* the aqueous cleavage of the Ge-Si bond of GeH(GeH3)(SiH3)-SiH3 (a cluster model of SiGe) by OH⁻, 3 further explicit waters, etchant at 1 mol/L, direct path with no adduct: ωB97M-V/SMD//B3LYP-D4 (remark: this method missed its lab check) Gibbs free energy of the reactant complex relative to the separated reactants at 25 °C 31.1 kJ/mol, Gibbs free energy change from the separated reactants to the bond-cleaved intermediate bearing a new group on the central atom at 25 °C 113.6 kJ/mol, Gibbs free energy of the second transition state (H transfer) relative to the separated reactants at 25 °C 126.7 kJ/mol, relative free energy of the product complex (PC) at 25 °C, with the sum of the isolated reactants set to zero 33.9 kJ/mol
* 4H-SiC (P63mc), Si-site S, Si_k site, net magnetic moment 1 μB when the charge is +1 and 0 μB when it is 0: HISS (remark: the same atoms are lower as another defect; such values missed their lab check) vertical transition energy for radiative electron capture, initial charge state +1 0.64 eV, vertical optical ionization energy, electron to the conduction band, initial charge state 0 1.61 eV, vertical emission energy for radiative hole capture at charge state 0 2.07 eV, vertical photoionisation energy for hole release from charge state +1 3.04 eV
* the reaction Ta(CH3)2NCl2* + H* → Ta(CH3)NCl2* + CH4* on N-terminated ε-TaN(10-11): r²SCAN+rVV10//rev-vdW-DF2 (remark: the same calculation in rev-vdW-DF2 missed its lab check; a lower path, on which other bonds change too, may exist; a much lower path may exist) E_a relative to separately adsorbed reactants 1.89 eV
* InGaZnO4 (P2/m), Al on Ga's site next to Hf on In's site, Ga and Zn ordered in rows, charge +1, on the In site with 6 O at 2.17 to 2.23 Å, atom: Al with 5 O at 1.81 to 2.00 Å, part of the defect: HSE06 ΔSCF on r²SCAN geometries (remark: such values missed their lab check, which had only other elements) Al 2p core-level binding energy shift relative to substitutional Al on the Ga site in charge state 0 0.40 eV
* Hg at the Σ5 (210)[001] symmetric tilt grain boundary in fcc Al, substituting for Al 1.3 Å from the boundary plane, one solute atom per 0.89 nm²: r2SCAN (remark: this method missed its lab check) energy of the segregated solute minus that of the solute on a substitutional site in bulk Al -0.53 eV
* amorphous In-Zn oxide (In:Zn = 1:3), O atom (bonded to 4 Zn; 3.34 Å from the defect) (the lower in coupling of 2 such) at an O vacancy (charge 0; the missing O was bonded to 1 In and 3 Zn; nearest metals Zn at 1.7 Å, Zn at 1.8 Å, In at 2.0 Å, Zn at 2.4 Å and In at 3.3 Å): HSE06 on r²SCAN geometries (remark: such values missed their lab check; a learned potential made the glass; the sign means little, as η is near 1) ¹⁷O quadrupolar coupling constant C_Q -1.15 MHz
* aqueous-phase ligand substitution step [SiO2(OH)2]²⁻ + H4SiO4 ⇄ [SiO(H2SiO4)(OH)2]²⁻ + H2O, ligand, in any protonation state: silicate: r²SCAN-D4/SMD//B3LYP-D4 with no outer waters (remark: not checked against measurements, and ωB97M-V/SMD's mean absolute error on binding constants is 8.1 log units) log K at 25 °C 10.7
* the aqueous reaction H2O2 + Y(OH)2(OYF(OH)(H2O))(H2O) → YF(OH)(OOH)(H2O) + Y(OH)3(H2O), undissociated molecules at 1 mol/L in pure water, no explicit solvent: DLPNO-CCSD(T)/CBS//B3LYP-D4 plus ωB97M-V/SMD solvation (remark: checked against only a few measurements) Δ_rG(25 °C) 21.1 kJ/mol
* a single S adatom on Pt(111): RPBE (remark: the same calculation in r2SCAN+rVV10 missed its lab check on barriers) activation energy for adatom hopping along the easiest direction 0.691 eV
* insertion SiHCl3(g) + SiH2(g) → SiH3SiCl3(g): CCSD(T)//ωB97X-D3(BJ) (remark: the same calculation in ωB97M-V missed its lab check on activation energies; part of the path wasn't followed, so the barrier may be higher) relative enthalpy ΔH of the singlet TS in step 2 of 2 at 298 K (separated reactants as zero) -13.8 kJ/mol
* 0.781 at.% Ge-substituted Si (Fd-3m, impurity density 3.9×10²⁰ cm⁻³), non-SOC calculation, ordered array of neutral impurities, host at its undoped r2SCAN lattice constants: r2SCAN (remark: not checked against measurements) CB velocity ratio (doped/undoped, corrected for zone folding, at the E_F expected for 1 e⁻ per dopant) 1, spectral weight of the unfolded conduction band at the level corresponding to one electron per dopant 100 %, relative Ge weight in conduction-band states at the one-electron-per-dopant filling level 0.9 %, projection of the pristine host conduction band onto the atom the dopant replaces, at the Fermi energy assuming one electron per dopant 0.8 %
* diamond cubic Si, substitutional Ti atom, charge-neutral: PBEsol (partly with r²SCAN force constants) + T-matrix and Boltzmann transport (remark: the same calculation in r2SCAN missed its lab check; from a small supercell, whose images affect the defect strongly) lattice thermal conductivity at 300 K for a defect concentration of 1 × 10¹⁷ cm⁻³ 131 W/m-K, κ_ph (T = 300 K, n_def = 1 × 10¹⁸ cm⁻³) 125 W/m-K, k_L (300 K, defect conc. 1e19 cm⁻³) 102 W/m-K, lattice thermal conductivity at 300 K for a defect concentration of 1 × 10²⁰ cm⁻³ 56.8 W/m-K
* Cu (Fm-3m), interstitial O, under 1 bar of O2, if no compound forms: RPBE on rescaled r²SCAN geometries (remark: the same calculation in r2SCAN missed its lab check on heats of solution) common logarithm of the equilibrium O-to-host atom ratio in solid solution at 100 °C -11.0, common logarithm of the equilibrium O-to-host atom ratio in solid solution at 400 °C -8.2, common logarithm of the equilibrium O-to-host atom ratio in solid solution at 800 °C -6.8
* alpha-quartz SiO2 (P3221), interstitial Zn, in the lowest form on its migration path: r2SCAN (remark: not checked against measurements) defect relaxation volume in charge state +2 at E_F = E_VBM 4.1 Å³, defect relaxation volume in charge state +2 at E_F = E_CBM 33.9 Å³
* gaseous pyrazole⁺, doublet, cation of: pyrazole: ωB97X-D3(BJ) bond distance d(N–H) 1.014 Å
* hydrogen interstitial near the interface of nitrided SiO2 on polar 4H-SiC surfaces, 1.0 Å into the 4H-SiC from interface 1, the Si face, (0001), of 4H-SiC against nitrided SiO2, bonded to 1 C + 1 Si at charge +1, bonded to 2 Si at charge -1, Fermi level at the VBM of 4H-SiC, against H2 molecules: HSE06 (remark: one site in one model; its depth differs with its charge; not checked against measurements) formation energy (q = -1) 4.08 eV